α-cristobalite SiO2(101) surface with 4.9 single silanol groups per nm², O atom (in C3H11HfO6Ti; bonded to C, Ti and Hf) of the adsorbed product of the step Hf-O-H* + Ti(OMe)4 → Hf-O-Ti(OMe)3* + MeOH (earlier: HfCl4 binds at O-H and loses Cl as HCl, then H2O replaces the grafted group's Cl with OH, releasing HCl (three times)), surface coverage 0.61 nm⁻²; r²SCAN on r²SCAN+rVV10 geometries (remark: the product may have lower forms); O Bader charge (ground state): -1.22 e; Bader charge on core-ionised O, counting the hole's positive charge: -0.73 e; increase in the adsorbate's Bader electron population with the core hole (an overestimate of the charge transfer): 0.12
ordered Hf0.5Zr0.5O2 (space group Pc, monoclinic), Y_Zr–H_i center, polar orthorhombic phase, Hf and Zr in alternate (001) planes, charge 0, atom: O with 1 Hf at 2.06 Å, 1 Zr at 2.08 Å and 1 Y at 2.15 Å, 2.1 Å from the defect; DFT-r2SCAN; net Bader charge on O in the ground state: -1.34 e; change in O Bader charge relative to the perfect crystal: -0.02 e
sapphire (Al2O3), C_i, q = +4; DFT-r2SCAN (remark: metastable, as the same atoms form a lower defect); Bader effective charge of an individual O atom at a distance of 3.0 Å from the defect center: -1.67 e; mean Bader charge on 4 O atoms at 3.1 Å from the defect centre: -1.67 e
monoclinic HfO2, Mo_Hf, q = +2; DFT-r2SCAN; Bader effective charge of an individual O atom at a distance of 1.8 Å from the defect center: -1.09 e; Bader effective charge of an individual O atom at a distance of 1.9 Å from the defect center: -1.11 e; mean Bader charge on 3 O atoms at 2.0 Å from the defect centre: -1.21 e; Bader effective charge of an individual O atom at a distance of 2.2 Å from the defect center: -1.27 e; Bader effective charge of an individual O atom at a distance of 2.3 Å from the defect center: -1.30 e; Bader effective charge of an individual Hf atom at a distance of 3.3 Å from the defect center: 2.66 e